[r²SCAN+rVV10] La1 O8 Sr7 [Fm3̄m]: volume = 16.9 Å³ per atom
[DFT (r2SCAN)] N10 Si2 V7 [P6₃/mmc]: density = 5.31 g/cm³, energy above competing phases = 64 meV/atom, cohesive energy = 5.98 eV/atom, states at Fermi level = 0.27 per eV per atom
[HSE06+D3] Al3 Bi1 Ga1 In1 Sb4 [R3m]: energy of formation = -0.11 eV per atom
[G0W0 from HSE06, with spin-orbit coupling where it matters, averaged at 300 K, over all directions] Pb1 Po1 Sn2 Te2 [I4/mmm], start: HSE06, carriers: electrons: mean electron mass by G0W0 = 0.17 mₑ
[DD-RSH-CAM with spin-orbit coupling] Al1 Sb1 [P6₃mc]: calculated band gap = 1.55 eV [experiment: Al1 Sb1 (phase not stated): band gap = 1.6 eV (indirect, approximate absorption edge, optical absorption)]
[DFT (r2SCAN)] (101̄0) Ca1 Sn5 surface [P3̄m1]: surface energy = 0.44 J/m²
[DFT (r2SCAN)] Cr1 Mg7 S8 [I4/mmm]: volume = 17.5 Å³ per atom
[DFT (r2SCAN)] (112) ordered Mg₀.₅Zn₀.₅S surface [P4̄m2]: ionization potential = 6.50 eV
[r²SCAN+rVV10] Ag3 Au1 Ga4 Te8 [P4̄]: net moment = 0.00 μB per atom
[DFT (r2SCAN)] (100) Cu1 Ge2 P3 surface [Imm2]: surface energy = 0.86 J/m²
[r²SCAN with the gap of VASP's r²SCAN+rVV10, with independent particles] ordered In₀.₈Ga₀.₂N [P2₁], gap: own, wavelength: 193, period: 100, width: 30, height: 150: film's refractive index n at 193 nm = 2.08, film's extinction coefficient k at 193 nm = 1.09
[DFT (r2SCAN)] ScTi3N4 [Pm-3m]: energy of formation = -1.97 eV per atom
[DFT (r2SCAN)] Cu21 O1 Te16 [Pm], wavelength: 633, thickness: 10: redness a* = 1, yellowness b* = -17, chroma C* = 17, share of sunlight that a flat surface absorbs = 53 %, transmittance of daylight through a film 10 nm thick = 66 %, width of the hyperbolic range of photon energy = 0.00 eV
[strained cells' stresses (r²SCAN+rVV10)] Bi1 Te2 Tl1 [R3m], temperature: 300, bands: hse06, carriers: electrons, doping: 19: longitudinal modulus, as AMSET was given it = 55 GPa
[DFT (r2SCAN)] Rb3 Te1 [Pnma] (remark: the magnetic order is undecided): net moment = 0.18 μB per atom
[r²SCAN+U] Cu2 La1 O4 [Pmmm]: calculated band gap = 0.12 eV